First-principles data

HSE gives the (110) surface of CClO₂Pb (space group C2/m, monoclinic) (8.3 Å slab) a theoretical min. direct gap of 4.768 eV.

WC predicts that the (100) surface of Pt₃Ti₂Zn (space group C2/m, monoclinic) (4.1 Å slab) has a total magnetic moment per atom of 0.0 μB/atom.

HSE predicts that the In_Al defect in AlFeGa₄ (space group I4/mcm, tetragonal) (substituted fraction x = 1/4) (remark: doubtful) has a ΔE_sub of 0.6 eV.

GGA-PBEsol predicts that Au₄CaPd₂ (space group I4/mmm, tetragonal) has a bulk elastic modulus of 136 GPa.

r²SCAN predicts that InAsP2Se6 (space group P21) has a formation enthalpy of -0.2 eV/atom.

r²SCAN+rVV10 predicts that In substituting for Pb (site 3 of 3) in Pb4SSe3 (space group Pmm2) (25% In) has a unit-cell edge length a of 4.235 Å, a b of 8.540 Å, a c of 6.030 Å, a mean dopant–neighbour distance over the 6 closest atoms of 2.970 Å and a volume change per atom of -3.724 %.

HSE gives the Srᵢ× defect in Rh₄Si₃Sr (space group P4/mmm, tetragonal) (32-site supercell) a N(E) within ~0.4 eV of E_F of 0.340 states/eV per atom.

HSE03 gives Ti2WRh (space group P4/mmm) a theoretical bandgap energy of 0.0 eV.

r²SCAN gives the (100) surface of CaRhSi (space group P4/nmm, tetragonal) (14.3 Å slab) a N(E) within ~0.2 eV of E_F of 0.521 states/eV per atom.

r²SCAN predicts that the (001) surface of TlHfSe2Cl (space group P21/m) (8.5 Å film) has a surface energy σ of 0.1 J/m2.

DFT-LDA gives As substituting for Si (6-fold site) in Nb10Si7 (space group P-31m) (1 in 14) a N(E) within ~0.4 eV of E_F of 0.518 states/eV per atom.

rev-vdW-DF2 gives a neutral Hf vacancy (3-fold site) in Hf2SnS5Te (space group P3m1) (36-atom cell) a N(E) within ~0.4 eV of E_F of 0.163 states/eV per atom.

r²SCAN gives Al₃GaLa₄ (space group C2/m, monoclinic) a N(E) within ~0.4 eV of E_F of 0.595 states/eV per atom, a G_VRH of 34.83 GPa, a Young's modulus (Voigt–Reuss–Hill average) of 86.26 GPa, a mixing energy relative to LaAl and LaGa in the Cmcm structure of 11.47 meV/atom, an isotropic Poisson ratio (VRH) of 0.238 and a polycrystalline longitudinal sound velocity of 4.261 km/s.

r²SCAN gives the Cd_Al defect in AlCsSe₂ (space group Ama2, orthorhombic) (substituted fraction x = 1/8) a total spin magnetic moment of the cell of 0.997 μ_B and a maximum site-projected spin moment of 0.083 μ_B.

DFT-LDA predicts that As₂Cs₂KNaRb₂ (space group P3m1, trigonal) has a theoretical bandgap energy of 0.0 eV.

GGA-PBEsol predicts that BaThSb2 (space group R-3m) (remark: without LO-TO splitting) has a highest Γ-point phonon frequency of 124 1/cm.